We ran r2SCAN+rVV10 shifted to the HSE06 gap on K2TcBr4Cl2 [C2/m, monoclinic] and found that its n(0) is 2.02, its ion-clamped dielectric constant is 4.09, its n at 589 nm is 2.16, its zero-frequency electronic birefringence Δn(0) is 0.100, its double refraction for 589 nm light is 0.150 and its Abbe number Vd is 7.9.
We ran r2SCAN shifted to the HSE06 gap on Rb2TeO4 [C2/m, monoclinic] and found that its n(0) is 1.64, its ion-clamped dielectric constant is 2.70, its n at 589 nm is 1.67, its zero-frequency electronic birefringence Δn(0) is 0.015, its double refraction for 589 nm light is 0.016 and its Abbe number Vd is 38.
When CuC4N10H10Cl2 [P-1, triclinic] is calculated with r2SCAN+rVV10 shifted to the HSE06 gap, the n(0) is 1.73, the ion-clamped dielectric constant is 3.00, the n at 589 nm is 1.76, the zero-frequency electronic birefringence Δn(0) is 0.217, the double refraction for 589 nm light is 0.227 and the Abbe number Vd is 35.
We ran r2SCAN shifted to the HSE06 gap on Tm4Si2O7S3 [I41/amd, tetragonal] and found that its n(0) is 2.16, its ion-clamped dielectric constant is 4.65, its n at 589 nm is 2.22, its zero-frequency electronic birefringence Δn(0) is 0.008, its double refraction for 589 nm light is 0.011 and its Abbe number Vd is 24.
We ran r2SCAN+rVV10 shifted to the HSE06 gap on C7H8S3 [P212121, orthorhombic] and found that its n(0) is 1.86, its ion-clamped dielectric constant is 3.48, its n at 589 nm is 1.91, its zero-frequency electronic birefringence Δn(0) is 0.120, its double refraction for 589 nm light is 0.138 and its Abbe number Vd is 26.
We ran r2SCAN shifted to the HSE06 gap on AgAuF6 [R-3] and found that its n(0) is 2.99, its ion-clamped dielectric constant is 8.93, its n at 589 nm is 2.42, its zero-frequency electronic birefringence Δn(0) is 0.101, its double refraction for 589 nm light is 0.176 and its threshold energy for direct absorption of 1 per micrometer is 1.73 eV.
We ran r2SCAN shifted to the HSE06 gap on double perovskite LiLa2TaO6 and found that its n(0) is 2.06, its ion-clamped dielectric constant is 4.23, its n at 589 nm is 2.10, its zero-frequency electronic birefringence Δn(0) is 0.032, its double refraction for 589 nm light is 0.034 and its Abbe number Vd is 38.
We ran r2SCAN shifted to the HSE06 gap on palladium gold fluoride (PdAuF6) [P-1, triclinic] and found that its n(0) is 2.28, its ion-clamped dielectric constant is 5.22, its n at 589 nm is 2.93, its zero-frequency electronic birefringence Δn(0) is 0.474, its double refraction for 589 nm light is 1.290 and its threshold energy for direct absorption of 1 per micrometer is 2.23 eV.
When barium beryllium hydride (BaBeH4) [P42/nmc, tetragonal] is calculated with r2SCAN shifted to the HSE06 gap, the n(0) is 1.84, the ion-clamped dielectric constant is 3.38, the n at 589 nm is 1.89, the zero-frequency electronic birefringence Δn(0) is 0.004, the double refraction for 589 nm light is 0.002 and the Abbe number Vd is 24.
When Li5BrO6 [C2/m] is calculated with r2SCAN shifted to the HSE06 gap, the n(0) is 1.84, the ion-clamped dielectric constant is 3.39, the n at 589 nm is 1.88, the zero-frequency electronic birefringence Δn(0) is 0.013, the double refraction for 589 nm light is 0.016 and the Abbe number Vd is 29.
We ran r2SCAN shifted to the HSE06 gap on NaNpO2(AsO4) [P-1, triclinic] and found that its n(0) is 1.72, its ion-clamped dielectric constant is 2.97, its n at 589 nm is 1.75, its zero-frequency electronic birefringence Δn(0) is 0.070, its double refraction for 589 nm light is 0.066 and its Abbe number Vd is 40.
When KGaUCl6 [P-31c] is calculated with r2SCAN+U shifted to the HSE06 gap, the n(0) is 1.72, the ion-clamped dielectric constant is 2.96, the n at 589 nm is 1.76, the zero-frequency electronic birefringence Δn(0) is 0.053, the double refraction for 589 nm light is 0.063 and the Abbe number Vd is 26.